Simulation summary

α-cristobalite SiO2(101) with 4.9 single silanols per nm², etch step (*O)SiF3 + HF(g) + NH3(g) → *OH + NH3(g) + SiF4(g) (HF breaking the last Si-O back bond, with NH3 as the proton's relay; once the site has reacted with 2 HF), 1.63 nm² cell by ωB97M-V//r²SCAN+rVV10 with a CCSD(T) cluster correction (remark: not checked against measurements; a proton is already shared or passed in the adsorbed state) -> co-adsorption energy of both molecules before reaction (negative if bound) -1.59 eV